Calculated properties

PET-OMAD-S (machine-learned potential) run on Cs2TeCl4Br2 in I4/mmm finished: incompressibility = 10 GPa
RPA@r2SCAN run on SbAlO3 in R3m finished: enthalpy of formation = -2.30 eV atom⁻¹
MS-PBEl run on C4H7I2NS2 in Cc, at 10 GPa finished: orientationally averaged effective hole mass (harmonic average) = 1.600 m₀
HSE run on MgCd2Sc6Pb3 in C2/m finished: atomic volume = 22.9 Å³/atom
PBEsol+DMFT run on TiCo4Ir3 in I4/mmm, at 9 GPa finished: largest paramagnetic-state d-shell local moment at long times = 0.967 μ_B, largest instantaneous d-shell moment m_inst = 1.655 μ_B, ratio of the quasiparticle effective mass to the band mass = 2.446
r²SCAN run on Hf6CoS2 in P-62m finished: electronic density of states near the Fermi level (within about 0.2 eV) = 0.485 states/eV per atom
GFN1-xTB (tight binding) run on In2Ga3As5 in Imm2, +3% biaxial strain in the (001) plane finished: atomic volume = 25.2 Å³/atom
r²SCAN run on KNbO3 in Pm-3m (remark: doubtful) finished: orientationally averaged effective hole mass (harmonic average) = 1.474 m₀
PBEsol+DMFT run on WTiO4 in I41md, +1.6% biaxial strain in the (001) plane finished: largest paramagnetic-state d-shell local moment at long times = 0.080 μ_B, largest instantaneous d-shell moment m_inst = 1.225 μ_B, ratio of the quasiparticle effective mass to the band mass = 1.046
GFN1-xTB (tight binding) run on Pd8Ag in I4/mmm finished: minimum optical phonon frequency ω_min at the Γ point (imaginary modes negative) = 95.40 cm-1
DFT-LDA run on CO (carbon monoxide) in Fm-3m finished: enthalpy of formation = 2.16 eV atom⁻¹
PBEsol0 run on Sc5AlN6 in P4/mmm finished: calculated VBM–CBM gap = 1.63 eV
r2SCAN+rVV10 run on Nb2Br7Cl in Cm finished: enthalpy of formation = -1.34 eV atom⁻¹
PET-OMat-S (machine-learned potential) run on NbPt3 in Pm-3m finished: enthalpy of formation = -0.53 eV atom⁻¹
DFT-LDA run on TiMo4Cu in F-43m finished: enthalpy of formation = 0.41 eV atom⁻¹
HSE06+D3 run on CI3F3Si in C2/m, at 4.5 GPa finished: first-shell I bond distance (max.) = 2.378 Å, relative volume change = -28.26 %
GGA-PBEsol run on Ba2ZrPbO6 in P4/mmm finished: calculated lowest direct band-gap energy E_dir = 0.882 eV
GGA-PBEsol run on FeCo5Cd2 in I4/mmm finished: atomic volume = 12.6 Å³/atom
GGA-PBEsol run on TmZnSn in P63/mmc finished: electronic density of states near the Fermi level (within about 0.2 eV) = 2.916 states/eV per atom, spin polarisation in the vicinity of the Fermi level = -89.93 %, largest local magnetic moment (spin contribution) = 1.269 μ_B
AM05 run on Hf3ZrBi2P2 in P3m1 finished: electronic density of states near the Fermi level (within about 0.2 eV) = 0.280 states/eV per atom
GGA-PBEsol run on InYAl2N4 in P3m1 finished: elastic modulus C44 = -1.75 GPa
GGA-PBEsol run on HfVAg in P4/nmm finished: electronic density of states near the Fermi level (within about 0.2 eV) = 0.980 states/eV per atom, Voigt–Reuss–Hill shear modulus = 36.03 GPa, Hill-averaged Young's modulus = 99.82 GPa, elastic modulus C11 = 200.5 GPa, elastic modulus C12 = 106.1 GPa, elastic modulus C13 = 130.9 GPa
HSE run on Mo7Co6 in R-3m, +4.5% uniaxial strain along [1-100] finished: electronic density of states near the Fermi level (within about 0.4 eV) = 0.565 states/eV per atom, strain-induced change in total energy = 21.86 meV per atom, σ (uniaxial, tension positive) = 13.39 GPa
GGA-PBEsol run on RbMgCrCl6 in P312, no spin finished: atomic volume = 27.3 Å³/atom
BEEF-vdW run on TaV5Rh2 in P-4m2 finished: calculated VBM–CBM gap = 0.00 eV
r²SCAN run on Cd4AgAl3 in P4/mmm finished: atomic volume = 19.2 Å³/atom
r²SCAN run on RuPt4NiSi4 in Amm2, on the lattice of RuPt4NiGe4 finished: mean nearest-neighbor separation = 2.501 Å, first-shell ⟨d⟩ at the Si site = 2.555 Å
r²SCAN run on In2AlAsSb2 in F222 finished: electronic density of states near the Fermi level (within about 0.2 eV) = 0.386 states/eV per atom
MACE-MPA-0 (machine-learned potential) run on VWMn4 in P-3m1 finished: Voigt–Reuss–Hill shear modulus = 87.04 GPa, Hill-averaged Young's modulus = 230.5 GPa, elastic modulus C11 = 332.3 GPa, elastic modulus C12 = 159.2 GPa, elastic modulus C13 = 157.2 GPa, elastic modulus C33 = 351.9 GPa
r²SCAN run on KNdSe2 in R-3m (remark: not the ground state; doubtful: the cell isn't fully relaxed) finished: largest local magnetic moment (spin contribution) = 2.756 μ_B
GGA-PBEsol run on Pb2MgSeTe2 in I4/mmm finished: conduction-band effective mass = 0.18 m₀
HSE run on R-Nb2O5 in C2/m, -2% biaxial strain in the (010) plane finished: first-shell O bond distance (max.) = 2.144 Å, ε⊥ (normal to the (010) plane) = 1.391 %